formula	space group	theory	shortest distance from Si to its first shell of neighbours [Å]	longest distance from Si to its first shell of neighbours [Å]
thortveitite (Sc₂Si₂O₇)	-	r²SCAN	1.610	1.632
monoclinic Si₃C₂	#8	r²SCAN	1.837	2.352
monoclinic PdSiS₃	#12	r²SCAN+rVV10	2.135	2.156